Calculated properties

| formula | symmetry | case | theory | remark | result |
|---|---|---|---|---|---|
| Ag2 Si1 Te3 | P21/c, No. 14 | (010) slab, 7.3 Å film | WC | doubtful: it includes the strain energy of another functional's geometry | E_surf 0.22 J/m^2 |
| ordered Cd0.5Zn0.5Te | R3m, No. 160 | neutral tellurium antisite on the cadmium site (site 4 of 4), 48-atom cell | PBEsol+D3(BJ) | - | calculated maximum bandgap in the neighbourhood of the Fermi energy 0.594 eV; calculated gap between the highest occupied and lowest unoccupied levels 0.594 eV |
| Ba2SiO2S2 | P21/m | Cl substituting for S (5-fold site), 1 in 8 | HSE06 | - | unit cell dimension a 6.622 Å; b lattice parameter 6.124 Å; length of lattice vector c 8.284 Å; mean shortest interatomic distance from the doping site 2.881 Å; relative change in volume per atom 1.254 % |
| As1 Cr2 | P4/nmm, No. 129 | (100) slab, 8.7 Å film | GGA-PBEsol | doubtful | calculated band gap 0.00 eV |
| Nd1 P5 | P21/m, No. 11 | (001) slab, 5.2 Å film | GGA-PBEsol | doubtful: the result may owe much to the strain of another method's geometry | E_surf 0.86 J/m^2 |
| ordered Mg0.25Cd0.75Se | P3m1, No. 156 | neutral vacant magnesium site, 32-atom cell | DD-RSH-CAM | doubtful | calculated maximum bandgap in the neighbourhood of the Fermi energy 1.065 eV |
| Zr4CO | Pnc2 | neutral O interstitial, 24-atom cell | r²SCAN | - | density of states within about 0.4 eV of the Fermi energy 0.598 states/eV per atom |
| CaGeO3 | R-3 | (11-20) surface, 10.3 Å film | HSE06 | - | valence band maximum below the vacuum level 7.23 eV |
| Al1 Cr4 | I4/m, No. 87 | - | GGA-PBEsol | - | C33 423.2 GPa; C44 124.6 GPa; Poisson's ratio from the Hill-averaged bulk and shear moduli 0.271; vL (polycrystal) 7.785 km/s; aggregate shear-wave velocity VS 4.361 km/s; Debye temperature from elastic wave velocities 637.4 K |
| YPt2Al | R-3m | - | SevenNet-l3i5 (machine-learned potential) | - | B0 114 GPa |
| Co3 Ga2 Ge2 | Immm, No. 71 | (100) slab, 7.8 Å film | HSE06 | doubtful: it includes the strain energy of another functional's geometry | E_surf 1.43 J/m^2 |
| PtTeSe4 | P-1 | sheet, 3 layers | HSE06+D3(BJ) | - | valence band maximum below the vacuum level 5.42 eV |